Calculated properties

Calculations on BN adsorbed on Mo(110) with rev-vdW-DF2 yield a shortest bond from adsorbate B to surface Mo of 2.17 Å, a shortest bond from adsorbate N to surface Mo of 2.03 Å and a B-N bond length within the adsorbate of 1.38 Å.